Simulation summary

* Y$_3$PdAg$_2$ (P-3m1): r²SCAN+SOC enthalpy of formation -0.52 eV/atom
* Cd$_3$BeSeTe$_3$ (Pmm2): PBEsol+D3 (remark: doubtful: it includes the strain energy of another functional's geometry) enthalpy of formation -0.35 eV/atom
* Ca$_2$CdZnSe$_2$S$_2$ (C2): HSE06 enthalpy of formation -1.37 eV/atom
* La2TaNb3Ru4 (C222): optB86b-vdW (remark: doubtful: it includes the strain energy of another functional's geometry) enthalpy of formation -0.18 eV/atom
* MnFePt$_2$Ni$_4$ (C222): LDA (remark: doubtful: it includes the strain energy of another functional's geometry) enthalpy of formation -0.06 eV/atom
* Li2ZnSiS4 (I-4): optB88-vdW enthalpy of formation -1.19 eV/atom
* SnHf$_2$SiO$_8$ (P2/m): SCAN (remark: doubtful: it includes the strain energy of another functional's geometry) enthalpy of formation -3.04 eV/atom
* TaIrAl (I4mm): PET-OMat-S (machine-learned potential) enthalpy of formation -0.62 eV/atom
* NaBeBi (P6$_3$/mmc): r²SCAN enthalpy of formation -0.11 eV/atom
* NiFe$_3$ (Pmmm): BLYP (remark: doubtful: it includes the strain energy of another functional's geometry) enthalpy of formation 0.07 eV/atom
* LaYAgAl (P4mm): SCAN+rVV10 enthalpy of formation -0.41 eV/atom
* Sn$_3$STe$_3$Se$_2$ (P1): HSE06+D3(BJ) (remark: doubtful: it includes the strain energy of another functional's geometry) enthalpy of formation -0.19 eV/atom
* Ca$_4$N$_2$ClI (P-6m2): PBEsol enthalpy of formation -1.50 eV/atom
* SrCaCdAsSb (Cmc2$_1$): HSE06 enthalpy of formation -1.03 eV/atom
* Ge$_3$N$_2$ (R-3m): HSE06 enthalpy of formation 0.64 eV/atom
* Cd$_4$Co (I4/m): AM05 (remark: doubtful: it includes the strain energy of another functional's geometry) enthalpy of formation 0.16 eV/atom
* perovskite YGaO$_3$: WC (remark: doubtful: it includes the strain energy of another functional's geometry) enthalpy of formation -2.82 eV/atom
* ZrRh2Cu (Fm-3m): LDA enthalpy of formation -0.53 eV/atom
* RbSrCO$_3$F (P-6m2): r²SCAN enthalpy of formation -2.63 eV/atom
* TiMo$_2$CN$_2$ (P3m1): BEEF-vdW enthalpy of formation -0.56 eV/atom
* LiHSe (R3m): LDA enthalpy of formation -0.63 eV/atom
* Mg3CdGe8 (R-3m): PBEsol enthalpy of formation 0.00 eV/atom
* In3Al3P2As4 (P3m1): r²SCAN enthalpy of formation -0.49 eV/atom
* InBPAs (Pmm2): PET-OMAD-S (machine-learned potential) enthalpy of formation 0.03 eV/atom
* In$_3$Al$_3$P$_5$As (P3m1): HSE06 (remark: doubtful: it includes the strain energy of another functional's geometry) enthalpy of formation -0.48 eV/atom
* Cd$_2$BeS$_2$Te (I-4m2): LDA enthalpy of formation -0.59 eV/atom
* CsKRbLaI$_6$ (R3): PBEsol enthalpy of formation -1.68 eV/atom
* AgPbSeI (R3m): AM05 (remark: doubtful: it includes the strain energy of another functional's geometry) enthalpy of formation -0.35 eV/atom
* HfTiZn$_4$ (Pmmm): SOGGA (remark: doubtful: it includes the strain energy of another functional's geometry) enthalpy of formation -0.21 eV/atom
* SrCaNI (P6$_3$mc): r²SCAN enthalpy of formation -1.41 eV/atom
* Ge$_3$InGaTe$_6$ (R3m): r²SCAN+rVV10 enthalpy of formation -0.17 eV/atom
* AgAlSnSe$_4$ (I-4): PBEsol enthalpy of formation -0.47 eV/atom